| Formula | Functional | Remark | Thermochemical threshold energy at 0 K [eV] |
|---|---|---|---|
| the gas-phase dissociative electron attachment e⁻ + BiPh → Bi⁻ + Ph | CCSD(T)//ωB97X-D3(BJ) | not checked against measurements | 1.14 |
| reaction CoOBr(g) + e⁻ → CoBr⁻(g) + O(g) | r2SCAN-D4//ωB97X-D3(BJ) | not checked against measurements; a ground state's spin is unsure | 3.14 |